crystal, system, functional, remark, result
"AlN(0001), with three F for every four top Al atoms", "surface Al atom (bonded to 3 N, and to Cl of the adsorbate; 1.7 Å below the adsorbate-free surface's top heavy atom) beside intact adsorbed HCl, coverage 1.00 per nm²", HSE06 ΔSCF on r²SCAN+rVV10 geometries, "its lab check passed, but had no case like this; the slab has an unscreened polarization field; the slab's own field lowers the top's lines by roughly 0.55 eV against the substrate's; at best metastable, as a reacted form is lower; a bond of the surface opens", Al 2p3/2 chemical shift referenced to the substrate's own Al 2p3/2 line 0.45 eV
F-terminated amorphous Al2O3 (7.2 F nm⁻²), "surface Al atom (bonded to 4 O and F, and to O of the adsorbate; 1.9 Å below the adsorbate-free surface's top heavy atom) beside intact adsorbed CO2, surface coverage 0.90 nm⁻²", PBEsol ΔSCF on r²SCAN+rVV10 geometries, "its lab check passed, but had no case like this; one small patch, and a learned potential made the glass; the surface is metastable, as it has a lower form", Al 2p3/2 chemical shift referenced to the substrate's own Al 2p3/2 line 0.90 eV
"bare, unpassivated (101) surface of the anatase polymorph of TiO2", "Al atom (bonded to O and 2 C, and to O of the surface) of intact adsorbed AlMe2(OiPr), surface coverage 0.86 nm⁻²", PBEsol ΔSCF on r²SCAN+rVV10 geometries, not checked against measurements, ΔEb(Al 2p3/2) relative to the Al site with bonds to O and 2 C in an isolated Me2Al(OiPr) molecule -1.08 eV